[B3LYP-D4/C-PCM] wet-etch reaction in which aqueous OH⁻ breaks the Ge-Ge bond of germanium modeled as a Ge(GeH3)(OH)2-GeH3 cluster, explicit solvation by 2 further H2O, 1 mol dm⁻³ etchant, by an associative mechanism (remark: this method missed its lab check; ωB97M-V's barriers for Ge and SiGe are far above those from measured etch rates): free energy rise between the two structures that determine the ωB97M-V barrier (25 °C) = 74.4 kJ mol⁻¹
[PBEsol ΔSCF on r²SCAN+rVV10 geometries] clean Ge(100)-p(2×2) surface with asymmetric dimers, F atom (in F4W; bonded to W; F-W 1.84 Å; one of 2 alike) of the adsorbed product of the step WF5* → WF4* + F* (earlier: WF6 dissociates at its bond to F), at a coverage of 0.78/nm² (remark: its lab check passed, but had no case like this; the product may have lower forms; less sure, as electrons probably drifted into a level that the hole pulls down): F 1s BE (vs. E_vac of the adsorbate-free surface, one-point calibration to experiment) = 689.56 eV
[LAK on r²SCAN geometries] amorphous indium gallium oxide with an atomic In:Ga ratio of 1:5, O atom (bonded to 2 In and 2 Ga; 3.15 Å from the defect) at interstitial H (charge -1; as a hydroxyl; nearest metals Ga at 2.6 Å, In at 2.7 Å, Ga at 2.8 Å, Ga at 2.9 Å and Ga at 3.2 Å) (remark: such values missed their lab check; a learned potential made the glass; metals trap two of the electrons, and in HSE06 such forms are almost never as stable as charge +1; includes a lasting rearrangement of the glass): NQCC C_Q for ¹⁷O = -1.50 MHz
[r²SCAN on r²SCAN+rVV10 geometries] bare (0001) face of beta-Si3N4, Si atom (in C6H17N2Si; bonded to 2 C and 2 N, and to N of the surface) of reacted SiMe2(NMe2)2 (split into C6H17N2Si (on N and Si) and H (on N)), at a coverage of 0.67/nm² (remark: the surface is metastable, as it has a lower form; other products may be lower): Si Bader charge (ground state) = 2.77 e, Si Bader charge (core-hole state, incl. hole charge) = 1.84 e, extra electrons in the adsorbate's Bader volumes with the core hole relative to the ground state (overestimate of charge transfer) = 0.48
[LDA on r²SCAN+rVV10 geometries] substrate-free Hf0.5Zr0.5O2 film 6 cation layers thick, cut parallel to the (101) plane of the tetragonal P42/nmc crystal, indexed on a 3.6 × 3.6 × 5.2 Å cell, Hf and Zr in alternate planes, bare, doped with 1 Si for Hf per 45 Å² cell, dopants in the outermost cation layer (remark: the same calculation in r2SCAN+rVV10 missed its lab check; the doped film is only metastable): E_seg (vs. middle of the slab, negative = favorable) = -0.017 eV per Si
[r²SCAN+rVV10] amorphous SiOCN with 11 at.% H (Si40O40N18C10H14 model), reaction Si-N + HBr → Si-Br + H-N of one molecule with one Si-N bond, attack at Si bearing 3 O and 1 N, one 1.73 Å bond chosen as representative, leaving N attached to 3 Si with its other bonds 115° and 122° from it (remark: not checked against measurements; the glass is a bond-switching model): energy of the unreacted molecule adjacent to the bond vs. the isolated molecule and guest-free glass = -0.47 eV
[HSE06 ΔSCF on r²SCAN geometries] 4H-carborundum [#186], vacancy-S pair (V_C–S_C), 4H polytype, charge 0, on the C site with 4 Si at 1.88 to 1.90 Å, atom: S with 4 Si at 2.15 to 2.45 Å, part of the defect (remark: such values missed their lab check, which had only other elements): S 2p XPS chemical shift vs. S on the C site (q = +2) = -1.48 eV
[r2SCAN meta-GGA] NiAl [Pm-3m], Re migration by the vacancy mechanism, on Al's site, paired with a vacancy of Al (remark: in the lowest pair an atom of Ni has filled the Al vacancy and left its own site empty): QTAIM charge of Re in the ground-state configuration = -0.30 e, local magnetic moment on Re in the most stable configuration = 0 Bohr magnetons, ground-state relaxation volume = -3.4 Å³, shortest Re-Ni distance in the lowest-energy state = 2.46 Å, shortest Re-Al distance in the lowest-energy state = 2.87 Å
[PBE0-D3(BJ)/SMD//B3LYP-D4] aqueous cleavage of the Si-H bond of Si-H on the dimer of a nine-atom cage cut from Si(100) and capped with H (a cluster model of silicon) by F⁻, explicit solvation by 3 further H2O, 1 mol dm⁻³ etchant, by an associative mechanism (remark: this method missed its lab check): Gibbs free energy barrier at 25 °C (largest rise from the reactants or any preceding minimum) = 130.6 kJ mol⁻¹, log10 of the pseudo-first-order Eyring rate constant per bond in s⁻¹ at 25 °C and 1 mol/L etchant = -10.1
[PBEsol on r²SCAN+rVV10 geometries] anatase TiO2:Zn,H (1 Zn replacing Ti, 2 interstitial H, 16-formula-unit cell), relaxed to zero stress, lowest-energy configuration sampled, SG P1, axes as in ideal anatase, a ≤ b (remark: not checked against measurements): site-averaged aa component of the Ti Born effective charge tensor = 6.37 e, bb component of the Born effective charge tensor averaged over Ti sites = 6.38 e, average c-axis Born charge of titanium = 5.45 e, site-averaged aa component of the Zn Born effective charge tensor = 2.52 e, bb component of the Born effective charge tensor averaged over Zn sites = 2.54 e, average c-axis Born charge of zinc = 2.84 e
[r2SCAN meta-GGA] amorphous indium zinc oxide with an atomic In:Zn ratio of 1:1, In atom (bonded to 6 O at 2.12 to 2.23 Å), pristine, quenched model 6 (remark: such values missed their lab check, which had only other elements; a learned potential made the glass; the sign means little, as η is near 1): ¹¹⁵In NMR quadrupolar coupling parameter C_Q = -112 MHz, quadrupolar asymmetry parameter η_Q = 0.92
[DD-PBE0 on r²SCAN geometries] Mo_i in amorphous Na2Si2O5, +3 charge state, Fermi level at the middle of the gap, averaged over supercells using the most stable site in each (remark: not checked against measurements; a learned potential made the glass): solution energy relative to a free molybdenum atom = -4.46 eV
[RPBE on rescaled r²SCAN geometries] cubic tantalum(III) nitride [#225], free-standing [110] NW (diameter 0.78 nm), 14 atoms/cell, cell formula Ta7N7: g(E_F), electronic density of states per atom at the Fermi level = 0.218 states/(eV atom)
[r²SCAN+rVV10//rev-vdW-DF2] the reaction PtF5* → PtF4* + F* on Pt(111) (remark: the same calculation in rev-vdW-DF2 missed its lab check): activation energy (E_a) relative to the adsorbed reactant state = 0.60 eV
[DD-PBE0 on HSE06 geometries] HfZrO4 [Pc], N on O's site next to W on Hf's site, polar orthorhombic phase, Hf and Zr in alternate (001) planes, charge -1, spin 1, on the O site with 2 Hf and 2 Zr at a mean 2.19 Å, about C1 symmetry, nucleus: O with 1 W at 2.06 Å, 1 Hf at 2.13 Å and 1 Zr at 2.14 Å, 2.06 Å from the atom with the most spin: ¹⁷O Fermi contact term = 2.54 MHz, anisotropic part b of the ¹⁷O hyperfine interaction (A∥ = a_iso + 2b) = 1.99 MHz, quadrupolar coupling constant χ of oxygen-17 = 2.74 MHz, integrated spin magnetization in the atom's Voronoi volume = 0.069 electrons
[HSE06-D3(BJ) on r²SCAN+rVV10 geometries] one N atom on a free-standing trigonal-prismatic (1H) WS2 monolayer with one missing S in each face at the closest possible spacing (remark: r2SCAN+rVV10 missed the one such barrier measured; bonds of the sheet break open; partly strain, at r2SCAN+rVV10's lattice constant): transition-state energy for permeation relative to the free atom = -6.27 eV, energy at the penetration saddle point, ½ N2 reference = -1.40 eV, E_TS for crossing the sheet vs an adatom on the pristine sheet = -5.44 eV